Computed values

Crystal & Symmetry & System & Theory & Remark & Result \\
\hline
ordered Rb₀.₅K₂.₅P & P3m1 & - & DFT-HSE06 & - & lattice parameter along the a axis 5.715 Å; lattice parameter c 10.22 Å; mass per unit volume 1.970 g/cm³; average nearest-neighbor distance 3.338 Å; separation of the closest pair of atoms 3.300 Å \\
RaB2SnO6 & R-3 & neutral Ra vacancy, 40-atom cell & PBEsol0 & doubtful: the cell's symmetry or starting geometry may have kept it from a lower structure & theoretical energy gap between occupied and unoccupied states 0.647 eV \\